Calculated properties

[DFT (r2SCAN)] Zn on Hf's site near the interface of amorphous HfO2 on amorphous InGaZnO4, 2.6 Å into the amorphous HfO2 from interface 2, at a site bonded to 6 O, Fermi level at the VBM of amorphous InGaZnO4, against hcp Zn and hcp Hf (remark: one site in one model; not checked against measurements): formation energy (charge -1) = 10.16 eV, formation energy (charge -2) = 10.87 eV
[optB88-vdW//rev-vdW-DF2] NiCl on Al/Ni-terminated NiAl(110) with 12.8 preadsorbed H atoms/nm², simulation cell of 0.94 nm² in the surface plane (remark: the same calculation in rev-vdW-DF2 missed its lab check on clean surfaces): formation energy (against Ni(s), HCl(g) and H2(g)) = -0.67 eV, change in adsorption energy from the clean surface (positive if weaker) = -0.08 eV
[optB88-vdW//rev-vdW-DF2] MeCp adsorbed on Rh(100) (remark: the same calculation in rev-vdW-DF2 missed its lab check): formation energy (against CH4(g) and H2(g)) = 3.68 eV
[hybrid DFT (HSE06)] Cu_i near the a-HfO2/a-In3GaZn2O8 interface, 0.5 Å into the amorphous In3GaZn2O8 from interface 2, bonded to 4 O + 1 Zn at charge +3, bonded to 2 O + 1 Zn at charge +1, Fermi level at the VBM of amorphous In3GaZn2O8, against fcc Cu (remark: one site in one model; includes a wider rearrangement of the stack; a hybrid's energy for a metal is a doubtful reference; not checked against measurements): formation energy (charge +2) = -3.55 eV, formation energy (charge +1) = -1.26 eV
[r2SCAN+rVV10//rev-vdW-DF2] AlH(CH3) adsorbed on Ti-precovered (17.9 nm⁻²) Al-terminated Al3Ti(110), simulation cell of 1.4 nm² in the surface plane (remark: the same calculation in rev-vdW-DF2 missed its lab check on clean surfaces; the program warned about an electronic state): formation energy (against Al(s) and CH4(g)) = -2.40 eV, change in adsorption energy from the clean surface (positive if weaker) = -2.19 eV
[rev-vdW-DF2] cyclo[CH(SiH)CHCHCHCH] adsorbed on Si/Ti-terminated C54-TiSi2(131) (axes a < b < c) (remark: this method missed its lab check; some starts fell apart, so it may be short-lived): formation energy (against SiH4(g), CH4(g) and H2(g)) = 3.88 eV
[r2SCAN+rVV10//rev-vdW-DF2] CCHCHCCCHCHC adsorbed on the Ir (100) facet (remark: the same calculation in rev-vdW-DF2 missed its lab check): formation energy (against CH4(g) and H2(g)) = 7.80 eV
[optB88-vdW//rev-vdW-DF2] HCOO adsorbed on the Mo(321) surface precovered with 7.2 × 10^14 Cl atoms/cm², simulation cell of 1.11 nm² in the surface plane (remark: the same calculation in rev-vdW-DF2 missed its lab check on clean surfaces): formation energy (against H2O(g), CH4(g) and H2(g)) = 0.61 eV, change in adsorption energy from the clean surface (positive if weaker) = 1.20 eV
[HISS] one absorbed water molecule (undissociated or split into a hydroxyl pair) in amorphous InGaZnO4 at a reduced mass density of 5.53 g/cm³, at a site beside a void where it rests at charge 0 as two hydroxyls, with O bonded to Zn at 1.96 Å, Zn at 2.00 Å, Zn at 2.02 Å, and O bonded to Zn at 2.00 Å, In at 2.11 Å, Fermi level at the conduction band minimum, against water vapour (remark: a learned potential made the glass; not checked against measurements, and a related check on crystals missed; without dispersion; one site in one model; includes a lasting rearrangement of the glass): formation energy (charge 0) = -2.04 eV
[rev-vdW-DF2] atomic H adsorbed on Al/Rh-terminated RhAl(110) precovered with 4.9 I per nm², 1.01 nm² cell (remark: this method missed its lab check on clean surfaces): formation energy (against H2(g)) = -0.32 eV, change in adsorption energy from the clean surface (positive if weaker) = 0.17 eV
[DFT (r2SCAN)] near-interface V_C at Al2O3/4H-SiC(0001), 1.4 Å into the 4H-SiC from interface 1, the Si face, (0001), of 4H-SiC against Al2O3, at a site bonded to 4 Si, Fermi level at the VBM of 4H-SiC, against graphite (remark: one site in one model; not checked against measurements): formation energy (charge 0) = 4.53 eV, formation energy (charge -1) = 7.15 eV, formation energy (charge -2) = 9.49 eV
[hybrid DFT (HSE06)] V_O near the interface of HfO2/SiO2 on Si0.75Ge0.25(001) pseudomorphically strained to Si, 0.9 Å into the amorphous SiO2 from interface 1, the upper (001) face of Si0.75Ge0.25 against SiO2, at a site bonded to 2 Si, Fermi level at the VBM of Si0.75Ge0.25, against O2 molecules (remark: one site in one model; not checked against measurements): formation energy (charge 0) = 5.27 eV
[RPBE//rev-vdW-DF2] HfCp2NCl adsorbed on Hf/N-terminated HfN(100) (remark: the same calculation in rev-vdW-DF2 missed its lab check): formation energy (against Hf(s), CH4(g), HCl(g), NH3(g) and H2(g)) = 8.61 eV
[DFT (r2SCAN)] Al2O3/In0.5Ga0.5As(110) with As_Ga near the interface, 9.1 Å into the In0.5Ga0.5As from interface 2, the lower (110) face of In0.5Ga0.5As against Al2O3, at a site bonded to 4 As, Fermi level at the VBM of In0.5Ga0.5As, against grey As and α-Ga (remark: one site in one model; not checked against measurements): formation energy (charge +2) = 2.04 eV, formation energy (charge +1) = 1.97 eV, formation energy (charge 0) = 2.26 eV
[DFT (r2SCAN)] F_i in a-In-Zn-O (In:Zn = 2:1), site where it relaxes to a fluoride ion in the -1 charge state, d(F–Zn) = 2.07 Å, d(F–In) = 2.18, 2.47 Å, E_F = E_C, μ_F = ½E(F2) (remark: a learned potential made the glass; not checked against measurements; one site in one model): formation energy (charge -1) = -2.87 eV
[r2SCAN+rVV10//rev-vdW-DF2] additional H atom adsorbed on the Si-terminated (112) surface of tetragonal WSi2 carrying 9.6 preadsorbed H per nm², simulation cell of 1.24 nm² in the surface plane (remark: the same calculation in rev-vdW-DF2 missed its lab check on clean surfaces; the layer rearranges into a higher form than its reference, and a lower one may exist): formation energy (against H2(g)) = -0.05 eV, change in adsorption energy from the clean surface (positive if weaker) = 0.64 eV
[optB88-vdW//rev-vdW-DF2] adsorbed NiCl on NiSi(111) (mixed Ni/Si termination, Ni precoverage 7.8 nm⁻²), simulation cell of 1.16 nm² in the surface plane (remark: the same calculation in rev-vdW-DF2 missed its lab check on clean surfaces): formation energy (against Ni(s), HCl(g) and H2(g)) = -1.60 eV, change in adsorption energy from the clean surface (positive if weaker) = 0.30 eV
[HSE06 (relaxed in HSE06)] interstitial Cl in amorphous In-Ga oxide (In:Ga = 3:1), at a site where it rests at charge -1 as a chloride ion, with Cl bonded to In at 2.63 Å, In at 2.63 Å, In at 2.75 Å, In at 2.85 Å, Fermi level at the conduction band minimum, against ½Cl2 (remark: a learned potential made the glass; not checked against measurements; one site in one model; includes a lasting rearrangement of the glass): formation energy (charge -1) = 0.04 eV
[DD-PBE0] O_i in a-In-Ga-O (In:Ga = 1:1), site whose q = 0 optimized structure is a peroxide, cation distances 2.00 Å (Ga) and 2.16 Å (In) for one O, 2.22, 2.34 and 2.53 Å (all In) for the other, n-type limit with E_F at the CBM, ½O2 reservoir (remark: a learned potential made the glass; not checked against measurements, and a related check on crystals missed; one site in one model; includes a lasting rearrangement of the glass): formation energy (charge -2) = -2.18 eV
[hybrid DFT (HSE06)] single Ge vacancy in the near-interface region of GeO2 on (001)-oriented Ge, in Ge, d = 2.1 Å from interface 1, site CN = 4 (Ge), E_F − E_V(Ge) = 0, referenced to Ge (remark: one site in one model; not converged with the cell's size; not checked against measurements): formation energy (charge -3) = 3.83 eV
[hybrid DFT (HSE06)] O_i near the a-Al2O3/a-SiO2 interface, 4.7 Å into amorphous Al2O3 from interface 1, bonded to 2 Al + 1 O at charge +1 and to 3 Al at charge -2, E_F at the VBM of amorphous Al2O3, vs O2 molecules (remark: one site in one model; includes a wider rearrangement of the stack; its depth differs with its charge; not checked against measurements): formation energy (charge +1) = 0.46 eV
[optB88-vdW//rev-vdW-DF2] SiH3 adsorbed on the PF3-precovered Si-terminated NiSi2(111) surface (1.7 PF3/nm²), simulation cell of 1.15 nm² in the surface plane (remark: the same calculation in rev-vdW-DF2 missed its lab check on clean surfaces; an adsorbed state may be short-lived): formation energy (against SiH4(g) and H2(g)) = -0.77 eV, change in adsorption energy from the clean surface (positive if weaker) = -0.10 eV
[r2SCAN+rVV10//rev-vdW-DF2] SiI2CH3* on Si-terminated HfSi(210) (cell axes b < c < a) (remark: the same calculation in rev-vdW-DF2 missed its lab check): formation energy (against CH4(g), SiH4(g), HI(g) and H2(g)) = -3.46 eV
[DFT (r2SCAN)] interstitial H near the interfaces of HfO2 over SiO2 on Si(001), 2.8 Å into the amorphous SiO2 from interface 3, the second interface of SiO2 with HfO2, bonded to 1 O at charge +1, bonded to 1 Si at charge -1, Fermi level at the VBM of Si, against H2 molecules (remark: one site in one model; includes a wider rearrangement of the stack; its rebonding leaves an atom further out short of a bond; not checked against measurements): formation energy (charge -1) = 0.97 eV